RuCuKF6 (#5) was studied in DFT (r2SCAN), where its nearest-neighbour bond length d(Ru–F) equals 1.94 Å, its nearest-neighbour bond length d(Cu–F) equals 1.95 Å and its nearest-neighbour bond length d(K–F) equals 2.62 Å. Mn2Fe3VP6O24 (#146) was studied in r2SCAN+U, where its nearest-neighbour bond length d(P–O) equals 1.50 Å, its nearest-neighbour bond length d(V–O) equals 1.80 Å, its nearest-neighbour bond length d(Fe–O) equals 1.91 Å and its nearest-neighbour bond length d(Mn–O) equals 2.19 Å. Fe6O7F5 (#5) was studied in r2SCAN+U, where its nearest-neighbour bond length d(Fe–O) equals 1.85 Å and its nearest-neighbour bond length d(Fe–F) equals 2.00 Å. Within DFT (r2SCAN), Ga8Cu4Yb (#139) is found to have a nearest-neighbour bond length d(Cu–Ga) of 2.55 Å and a nearest-neighbour bond length d(Yb–Ga) of 3.01 Å. Within r2SCAN+U, CrCu3F8 (#5) is found to have a nearest-neighbour bond length d(Cr–F) of 1.89 Å and a nearest-neighbour bond length d(Cu–F) of 1.93 Å. Within DFT (r2SCAN), In16Co3Y4 (#123) is found to have a nearest-neighbour bond length d(Co–In) of 2.50 Å, a d_NN(In–In) of 2.85 Å and a nearest-neighbour bond length d(Y–In) of 3.22 Å. Rb2LaCu3F12 (R-3m) was studied in DFT (r2SCAN), where its nearest-neighbour bond length d(Cu–F) equals 1.88 Å, its nearest-neighbour bond length d(La–F) equals 2.47 Å and its nearest-neighbour bond length d(Rb–F) equals 2.69 Å. Within DFT (r2SCAN), ZnIr3Mg4 (#139) is found to have a nearest-neighbour bond length d(Mg–Ir) of 2.66 Å and a nearest-neighbour bond length d(Mg–Zn) of 2.73 Å. NaPb2GaBr6 (R3) was studied in r2SCAN+rVV10, where its nearest-neighbour bond length d(Na–Br) equals 2.91 Å, its nearest-neighbour bond length d(Pb–Br) equals 3.00 Å and its nearest-neighbour bond length d(Ga–Br) equals 3.03 Å. Within r2SCAN+U, manganese(II) fluoride (MnF2) (#137) is found to have a nearest-neighbour bond length d(Mn–F) of 2.14 Å. Ce4CNCl2 (#10) was studied in DFT (r2SCAN), where its nearest-neighbour bond length d(Ce–N) equals 2.52 Å, its nearest-neighbour bond length d(Ce–C) equals 2.54 Å and its nearest-neighbour bond length d(Ce–Cl) equals 3.06 Å. Within DFT (r2SCAN), Ag2OF2 (#12) is found to have a d_NN(O–O) of 1.25 Å, a nearest-neighbour bond length d(Ag–O) of 2.31 Å and a nearest-neighbour bond length d(Ag–F) of 2.38 Å. Within DFT (r2SCAN), PrPdAl (P-62m) is found to have a nearest-neighbour bond length d(Pd–Al) of 2.68 Å and a nearest-neighbour bond length d(Pr–Pd) of 3.04 Å. Ga3CuBa (#63) was studied in DFT (r2SCAN), where its nearest-neighbour bond length d(Cu–Ga) equals 2.56 Å and its nearest-neighbour bond length d(Ba–Ga) equals 3.32 Å. Pt2Ca3Ge3 (#63) was studied in DFT (r2SCAN), where its nearest-neighbour bond length d(Pt–Ge) equals 2.51 Å, its nearest-neighbour bond length d(Ca–Ge) equals 3.04 Å and its nearest-neighbour bond length d(Ca–Pt) equals 3.07 Å. Within DFT (r2SCAN), CdPd5Se (#123) is found to have a nearest-neighbour bond length d(Pd–Se) of 2.53 Å, a nearest-neighbour bond length d(Pd–Cd) of 2.84 Å and a d_NN(Pd–Pd) of 2.84 Å. Within DFT (r2SCAN), Mg4Y3Ca (#123) is found to have a nearest-neighbour bond length d(Y–Mg) of 3.31 Å and a nearest-neighbour bond length d(Ca–Mg) of 3.36 Å. IrNi3Co6 (#11) was studied in DFT (r2SCAN), where its nearest-neighbour bond length d(Co–Ni) equals 2.44 Å, its d_NN(Ni–Ni) equals 2.44 Å, its d_NN(Co–Co) equals 2.46 Å and its nearest-neighbour bond length d(Ni–Ir) equals 2.52 Å. Within DFT (r2SCAN), VNi9Sn2 (P4/mmm) is found to have a d_NN(Ni–Ni) of 2.45 Å, a nearest-neighbour bond length d(V–Ni) of 2.45 Å and a nearest-neighbour bond length d(Ni–Sn) of 2.58 Å. YbRbSb (#129) was studied in r2SCAN+rVV10, where its nearest-neighbour bond length d(Yb–Sb) equals 3.13 Å and its nearest-neighbour bond length d(Rb–Sb) equals 3.72 Å. AuAgHf4N2 (#38) was studied in DFT (r2SCAN), where its nearest-neighbour bond length d(Hf–N) equals 2.22 Å and its nearest-neighbour bond length d(Ag–Au) equals 2.74 Å. Within r2SCAN+U, Pu2NaK3O9 (#164) is found to have a nearest-neighbour bond length d(Pu–O) of 1.91 Å, a nearest-neighbour bond length d(Na–O) of 2.35 Å and a nearest-neighbour bond length d(K–O) of 2.96 Å. Within DFT (r2SCAN), Cd2RuH6 (#225) is found to have a nearest-neighbour bond length d(Ru–H) of 1.68 Å and a nearest-neighbour bond length d(Cd–H) of 2.43 Å. TiAlTlO4 (#44) was studied in DFT (r2SCAN), where its nearest-neighbour bond length d(Al–O) equals 1.70 Å, its nearest-neighbour bond length d(Ti–O) equals 1.77 Å and its nearest-neighbour bond length d(Tl–O) equals 2.76 Å. Within r2SCAN+rVV10, Cs4HfSe4 (I-42m) is found to have a nearest-neighbour bond length d(Hf–Se) of 2.51 Å and a nearest-neighbour bond length d(Cs–Se) of 3.62 Å. TiMnPt6 (P63/mmc) was studied in DFT (r2SCAN), where its d_NN(Pt–Pt) equals 2.75 Å, its nearest-neighbour bond length d(Mn–Pt) equals 2.77 Å and its nearest-neighbour bond length d(Ti–Pt) equals 2.77 Å. Within r2SCAN+rVV10, Y5Sb4S (#87) is found to have a nearest-neighbour bond length d(Y–S) of 2.92 Å and a nearest-neighbour bond length d(Y–Sb) of 3.02 Å. Within DFT (r2SCAN), Fe2Pt4Cu3 (C2/m) is found to have a d_NN(Cu–Cu) of 2.58 Å, a nearest-neighbour bond length d(Fe–Cu) of 2.59 Å, a nearest-neighbour bond length d(Fe–Pt) of 2.60 Å and a nearest-neighbour bond length d(Pt–Cu) of 2.60 Å. AlCsGeSe3 (#63) was studied in r2SCAN+rVV10, where its nearest-neighbour bond length d(Al–Se) equals 2.34 Å, its nearest-neighbour bond length d(Ge–Se) equals 2.80 Å and its nearest-neighbour bond length d(Cs–Se) equals 3.63 Å. Within r2SCAN+U, InNp2F8 (C2/m) is found to have a nearest-neighbour bond length d(Np–F) of 2.32 Å and a nearest-neighbour bond length d(In–F) of 2.88 Å. VLuF7 (#11) was studied in r2SCAN+U, where its nearest-neighbour bond length d(V–F) equals 1.75 Å and its nearest-neighbour bond length d(Lu–F) equals 2.12 Å. Within DFT (r2SCAN), KCaHfSbO6 (F-43m) is found to have a nearest-neighbour bond length d(Sb–O) of 1.97 Å, a nearest-neighbour bond length d(Hf–O) of 2.05 Å, a nearest-neighbour bond length d(Ca–O) of 2.84 Å and a nearest-neighbour bond length d(K–O) of 2.84 Å.